Computed values

When an orthorhombic (Pca2_1) HfO2(001) ferroelectric capacitor with Ta-terminated TaC(111) electrodes at zero bias (abrupt monodomain MFM stack, ferroelectric of 8 cation layers, rs-TaC strained to its lattice, P with respect to cubic fluorite) is calculated with r2SCAN+rVV10 (remark: this method missed its lab check; includes any change in the interface's bonding), the change in electron Schottky barrier height on polarization reversal (P away from minus toward the electrode) is -0.62 eV, the n-type SBH difference between polarization states (away from minus toward the electrode, scaled to large film thickness) is -0.55 eV and the effective screening length of the metal–ferroelectric interface is -0.044 angstrom.
We ran LDA on r2SCAN+rVV10 geometries on the Pt(001)/P4mm-BaTiO3(001)/Pt(001) junction in short circuit (17 cation planes thick, ending in BaO, at -3% biaxial strain, fcc Pt strained to fit the film, single domain) (remark: the same calculation in r2SCAN+rVV10 missed its lab check; an interface reacted; includes any change in the interface's bonding) and found that its change in electron Schottky barrier height on polarization reversal (P away from minus toward the electrode) is -0.25 eV.
We ran LDA on r2SCAN+rVV10 geometries on the W/o-Hf0.5Zr0.5O2/W stack in short circuit ((001)-oriented Pca2_1 film, (110)-oriented metal) (single-domain cation-ordered film of 8 cation layers, sharp interfaces, bcc W electrodes strained to the film lattice, P relative to cubic fluorite) (remark: the same calculation in r2SCAN+rVV10 missed its lab check; includes any change in the interface's bonding) and found that its change in electron Schottky barrier height on polarization reversal (P away from minus toward the electrode) is -0.23 eV.
We ran LDA on r2SCAN+rVV10 geometries on a shorted capacitor of tetragonal (P4mm) BaTiO3 (001) between Al(001) electrodes (17 cation planes thick, ending in TiO2, fcc Al strained to fit the film, abrupt single-domain model) (remark: the same calculation in r2SCAN+rVV10 missed its lab check; carriers spilled into the film in r2SCAN+rVV10, so barriers and fields reflect a pinned band edge, not the interface; includes any change in the interface's bonding) and found that its change in electron Schottky barrier height on polarization reversal (P away from minus toward the electrode) is -0.02 eV.
When a shorted capacitor of polar (Pca21) ZrO2 (001) between NiAl(110) electrodes (8 cation planes thick, CsCl-type NiAl strained to fit the film, abrupt single-domain model, polarization counted from cubic fluorite) is calculated with LDA on r2SCAN+rVV10 geometries (remark: the same calculation in r2SCAN+rVV10 missed its lab check; the electrode is strained by up to 7.8%; an electrode reconstructed; includes any change in the interface's bonding), the change in electron Schottky barrier height on polarization reversal (P away from minus toward the electrode) is 0.33 eV.
We ran TASK on r2SCAN+rVV10 geometries on a shorted capacitor of polar (Pca21) Hf0.5Zr0.5O2 (001) between Ir(110) electrodes (8 cation planes thick, ordered alloy, fcc Ir strained to fit the film, abrupt single-domain model, polarization counted from cubic fluorite) (remark: the same calculation in r2SCAN+rVV10 missed its lab check; includes any change in the interface's bonding) and found that its change in electron Schottky barrier height on polarization reversal (P away from minus toward the electrode) is -0.12 eV.
When a shorted MIM structure with nickel-terminated NiAl(001) plates and a (001)-oriented P4mm KNbO3 insulator (17-cation-layer film, NbO2 termination, CsCl-structured NiAl strained to the film lattice, abrupt monodomain model) is calculated with LDA on r2SCAN+rVV10 geometries (remark: the same calculation in r2SCAN+rVV10 missed its lab check; sensitive to the k-mesh; carriers spilled into the film in r2SCAN+rVV10, so barriers and fields reflect a pinned band edge, not the interface; includes any change in the interface's bonding), the change in electron Schottky barrier height on polarization reversal (P away from minus toward the electrode) is 0.34 eV.
When a w-GaN(0001) parallel-plate capacitor (MoSi2(110) plates, shorted, V = 0) (8 cation planes thick, tetragonal MoSi2 strained to fit the film, single domain) is calculated with PBEsol with a finer k-mesh on r2SCAN+rVV10 geometries (remark: the same calculation in r2SCAN+rVV10 missed its lab check; the electrode is strained by up to 5.8%; an electrode reconstructed; an interface reacted; includes any change in the interface's bonding), the change in electron Schottky barrier height on polarization reversal (P away from minus toward the electrode) is -0.56 eV.
When a shorted capacitor of tetragonal (P4mm) PbTiO3 (001) between Pt(001) electrodes (9 cation planes thick, ending in TiO2, fcc Pt strained to fit the film, abrupt single-domain model) is calculated with TASK on r2SCAN+rVV10 geometries (remark: the same calculation in r2SCAN+rVV10 missed its lab check; the film is so thin that its interfaces distort its middle; a band edge is near the Fermi level in r2SCAN+rVV10, so carriers may spill into the film; includes any change in the interface's bonding), the change in electron Schottky barrier height on polarization reversal (P away from minus toward the electrode) is 0.70 eV.
We ran RPBE on r2SCAN+rVV10 geometries on the Mo/o-Hf0.5Zr0.5O2/Mo stack in short circuit ((001)-oriented Pca2_1 film, (110)-oriented metal) (8 cation planes thick, ordered alloy, bcc Mo strained to fit the film, abrupt single-domain model, polarization counted from cubic fluorite, with 1/2 O added for each outermost cation at its top interface, at the bottom electrode) (remark: the same calculation in r2SCAN+rVV10 missed its lab check; includes any change in the interface's bonding) and found that its change in electron Schottky barrier height on polarization reversal (P away from minus toward the electrode) is 0.19 eV.
When a shorted capacitor of wurtzite Al0.67Sc0.33N (0001) between Al(111) electrodes (8 cation planes thick, ordered alloy with zigzag chains of the rarer cation, fcc Al strained to fit the film, abrupt single-domain model, with 1/3 O added for each outermost cation at its top interface, at the top electrode) is calculated with PBEsol with a finer k-mesh on r2SCAN+rVV10 geometries (remark: the same calculation in r2SCAN+rVV10 missed its lab check; an electrode reconstructed; includes any change in the interface's bonding), the change in electron Schottky barrier height on polarization reversal (P away from minus toward the electrode) is 0.95 eV.
When a SrRuO3/t-PbTiO3 (P4mm)/SrRuO3 (001) junction with SrO-terminated electrodes at zero bias (short circuit) (TiO2-terminated film of 17 cation planes under -1% biaxial strain, cubic perovskite SrRuO3 electrodes coherently strained to the film, sharp interfaces, monodomain) is calculated with RPBE on r2SCAN+rVV10 geometries (remark: the same calculation in r2SCAN+rVV10 missed its lab check; sensitive to spin; carriers spilled into the film in r2SCAN+rVV10, so barriers and fields reflect a pinned band edge, not the interface; includes any change in the interface's bonding), the change in electron Schottky barrier height on polarization reversal (P away from minus toward the electrode) is 1.54 eV.